Calculated properties

We ran r2SCAN on tetragonal Sr2MgPd3As4 (strontium magnesium palladium arsenide) [P-4m2] and found that its ratio of absorption cross-section to particle volume for a small sphere suspended in water at wavelengths of 400 to 700 nm is 25 μm²/μm³ and its ratio of absorption cross-section to particle volume for a small sphere suspended in water at wavelengths of 700 to 1350 nm is 8.6 μm²/μm³.

When monoclinic intermetallic Au5In2 [C2/m] is calculated with r2SCAN, the average net Bader charge per Au atom is -0.34 e and the average net Bader charge per In atom is 0.86 e.

When Zr4AlC2Bi [P-6m2] is calculated with r2SCAN, the product of resistivity and electron mean free path along the least favourable axis is 106 ×10⁻¹⁶ Ω m².

When trigonal CsTl3(SeO3)2 [P-3] is calculated with r2SCAN shifted to the HSE06 gap + spin-orbit coupling, the direct absorption edge (α = 1 μm⁻¹) is 3.71 eV, the computed absorption threshold measured from the band-gap energy is 0.21 eV, the direct absorption edge (α = 10 μm⁻¹) is 4.06 eV, the direct absorption coefficient at 589 nm is 0.00 per μm and the η_max of an ideal 0.5 μm thick solar cell (direct transitions only) is 0.5 %.

We ran r2SCAN on orthorhombic AuGe2SiP4 [Fmm2] and found that its mean imaginary part of the interband dielectric function from 800 to 2500 nm is 4.9.

When tetragonal intermetallic La5Mg [P4/mmm] is calculated with r2SCAN, the wavelength of the reflectance dip is 530 nm and the dip reflectivity R_dip is 62 %.

When hexagonal intermetallic Mg6In2Al [P-62m] is calculated with r2SCAN, the Bader volume averaged over Mg sites is 8.6 Å^3, the Bader volume averaged over In sites is 48.4 Å^3 and the Bader volume averaged over Al sites is 48.3 Å^3.

We ran HSE06 on triclinic C26H22Ag2F14O4S2 [P-1] and found that its computed smallest direct gap is 4.33 eV and its computed energy gap including spin-orbit interaction is 4.29 eV.